Simulation summary

Crystal; Space group; System; Theory; Result
orthorhombic SnSiO4; C222_1; +1.6% strain applied along the [100] axis; GGA-PBE; "longest distance from Si to its first shell of neighbours 1.643 Å; mean transverse strain -0.349 %"
Hf4MoTa5Si6; P3; -; PET-OMAD-S (machine-learned potential); bulk modulus 176 GPa
tetragonal CuI; -; -2% strain applied along the [110] axis; PET-OMAD-S+D3(BJ) (machine-learned potential); lowest optical phonon at the zone centre (negative if imaginary) 22.95 cm⁻¹
orthorhombic TlCsP2S6; Imm2; -; GGA-PBEsol; formation energy -0.52 eV/atom